crystal  space group  functional  remark  ΔE_f [eV per atom]
Mg₄AlNbO₈  F-43m, no. 216  DFT (LDA)  doubtful: it includes the strain energy of another functional's geometry  -3.10
Mg4STe3  Cm  PET-OMat-S (machine-learned potential)  -  -0.98
Ba3BiO  Pm-3m  rMS-RPBEl  -  -1.45
LuScCCl₂  P2/m, no. 10  MS-PBEl  doubtful: it includes the strain energy of another functional's geometry  -1.56
CdInPSe  R3m  r²SCAN+D3(BJ)-ATM  -  -0.53
BaAuCd₃  I4mm, no. 107  DFT (LDA)  -  -0.39
ordered CaGa₁.₅Al₀.₅  Cm, no. 8  BLYP  doubtful: it includes the strain energy of another functional's geometry  -0.47
MoPt2-type CrNi2  Immm  DFT (r2SCAN)  -  0.12
Pd₃TeSe₅  R3, no. 146  rVV10  -  -0.27
Li3AgTe  P63/m  optB88-vdW  doubtful: it includes the strain energy of another functional's geometry  -0.52
Na₂HgSe₂  I4/mmm, no. 139  hybrid DFT (HSE06)  -  -0.84
SrNbSbO₆  P312, no. 149  DFT-PBEsol  -  -2.40
HfGaAl  Pmma, no. 51  DFT (LDA)  doubtful: it includes the strain energy of another functional's geometry  -0.35
BaSr₂GaO  P4/mmm, no. 123  hybrid DFT (HSE06)  -  -1.20
ZnGeO₃  P-1, no. 2  r²SCAN+D3(BJ)  -  -1.65
BaIn₂Te₃Se  C2, no. 5  DFT (r2SCAN)  -  -1.03